Computed values

formula & symmetry & method & remark & magnetic moment [μB per atom] \\
\hline
MoB$_2$O$_6$ & No. 31 & DFT-HSE06 & - & 0.0 \\
Zn$_2$FeRuP$_4$O$_{14}$ & No. 2 & r²SCAN+D4 & - & 0.0 \\
NiFe$_3$Mn$_2$Si$_2$ & No. 134 & DFT-r2SCAN & the magnetic order is undecided & 0.9 \\
RbCa$_2$Mo$_2$O$_8$(OH)·H$_2$O & No. 1 & DFT-HSE06 & - & 0.0 \\